Calculated properties

Q: What does SevenNet-l3i5+D3(BJ) (machine-learned potential) give for wurtzite InN?
A: The energy of formation is -0.04 eV per atom.
Measurements on InN (P63mc) find a formation enthalpy of -4.8 kcal/mol, or -0.104 eV/atom (298 K).

Task: estimate the optB86b-vdW result for NaScRu$_{2}$O$_{6}$ (I$\bar{4}$2m, no. 121) (remark: doubtful: it includes the strain energy of another functional's geometry).
Answer: energy of formation -1.78 eV per atom

Q: What does GGA-PBEsol give for AgHf$_{2}$Sb$_{3}$ (P$\bar{4}$m2, no. 115)?
A: The energy of formation is -0.38 eV per atom.

Task: estimate the GGA-PBEsol result for AlScLa2Se6 (No. 123).
Answer: energy of formation -1.33 eV per atom

Q: What does PET-OMAD-S (machine-learned potential) give for Zn3S2Te (P3m1)?
A: The energy of formation is -0.62 eV per atom.

Q: What does GGA-PBEsol give for PtTi2 (Immm)?
A: The energy of formation is -0.31 eV per atom.

Task: estimate the GGA-PBE result for LiAgSnSb$_{2}$ (P$\bar{4}$m2, no. 115).
Answer: energy of formation -0.15 eV per atom

Task: estimate the AM05 result for ZrReSi (P-62m) (remark: doubtful: it includes the strain energy of another functional's geometry).
Answer: energy of formation -0.84 eV per atom

Task: estimate the r²SCAN result for PtTa2P3F3 (Cm) (remark: doubtful: it includes the strain energy of another functional's geometry).
Answer: energy of formation -1.33 eV per atom

Task: estimate the PET-OMat-S (machine-learned potential) result for InBAsN (R3m, no. 160) (remark: doubtful: it includes the strain energy of another functional's geometry).
Answer: energy of formation -0.10 eV per atom

Q: What does PET-MAD-S 1.6 (machine-learned potential) give for VTlC2 (No. 160)?
A: The energy of formation is 0.89 eV per atom.

Task: estimate the SevenNet-l3i5 (machine-learned potential) result for Al2LuScO6 (P-6m2).
Answer: energy of formation -2.81 eV per atom

Q: What does PBE+U give for Sr2RuFeO6 (I4/mmm)?
A: The energy of formation is -2.34 eV per atom.

Q: What does r²SCAN give for fluorite MgF$_{2}$?
A: The energy of formation is -3.67 eV per atom.
Experimentally, MgF2 (P42/mnm) has a formation enthalpy of -268.4 kcal/mol (single crystal, 298.15 K, reaction calorimetry).

Q: What does PET-OMat-S (machine-learned potential) give for V$_{2}$FeAu (P4/mmm, no. 123)?
A: The energy of formation is 0.02 eV per atom.

Task: estimate the GGA-PBE result for WMo (Cmme, no. 67).
Answer: energy of formation 0.00 eV per atom

Task: estimate the revPBE+D3(BJ) result for Al$_{6}$N$_{3}$PAs$_{2}$ (Cm, no. 8).
Answer: energy of formation -0.68 eV per atom

Q: What does PET-MAD-S 1.6 (machine-learned potential) give for HfTa2VSi4 (Pmm2) (remark: doubtful: it relaxed to a cell whose proportions differ from the given one's by over 8%)?
A: The energy of formation is -0.29 eV per atom.

Q: What does RPBE give for Mn2YGe2C (P4/mmm) (FM spin arrangement) (remark: doubtful: it includes the strain energy of another functional's geometry)?
A: The energy of formation is -0.34 eV per atom.

Q: What does PBE+D3(BJ) give for NbMoN$_{2}$Cl$_{2}$ (P$\bar{6}$m2, no. 187)?
A: The energy of formation is -0.16 eV per atom.

Task: estimate the GGA-PBE result for Er$_{3}$Fe$_{4}$Ge$_{4}$ (Immm, no. 71).
Answer: energy of formation -0.50 eV per atom

Q: What does r²SCAN give for Ta2NbC3 (P-6m2)?
A: The energy of formation is -0.58 eV per atom.

Task: estimate the GGA-PBE result for VWS4 (P-6m2) (remark: doubtful: it includes the strain energy of another functional's geometry).
Answer: energy of formation -0.92 eV per atom

Q: What does PBE+rVV10L give for Al$_{4}$Se$_{3}$S (P3m1, no. 156) (remark: doubtful: it includes the strain energy of another functional's geometry)?
A: The energy of formation is -0.73 eV per atom.

Q: What does GGA-PBE give for a freestanding sheet of Ge$_{3}$S$_{5}$Te?
A: The energy of formation is -0.15 eV per atom.

Q: What does GGA-PBE give for Hf$_{2}$ZrMoO$_{8}$ (Amm2, no. 38)?
A: The energy of formation is -2.98 eV per atom.

Task: estimate the GGA-PBE result for NaCrMoS$_{4}$ (P2/m, no. 10) (remark: doubtful).
Answer: energy of formation -0.77 eV per atom

Q: What does GGA-PBEsol give for Sn$_{3}$STe$_{2}$ (I4/mmm, no. 139)?
A: The energy of formation is -0.29 eV per atom.

Q: What does r²SCAN give for Zr$_{2}$PbO$_{3}$ (P$\bar{6}$m2, no. 187) (remark: doubtful: it includes the strain energy of another functional's geometry)?
A: The energy of formation is -2.32 eV per atom.

Q: What does GGA-PBEsol give for GeBi$_{2}$Sb$_{2}$S$_{7}$ (P3m1, no. 156) (remark: doubtful: it includes the strain energy of another functional's geometry)?
A: The energy of formation is -0.36 eV per atom.

Q: What does PBE+U give for NaNiMn$_{3}$O$_{8}$ (Cm, no. 8)?
A: The energy of formation is -1.60 eV per atom.

Task: estimate the WC result for HfWTi2Si4 (Pm) (remark: doubtful: it includes the strain energy of another functional's geometry).
Answer: energy of formation -0.61 eV per atom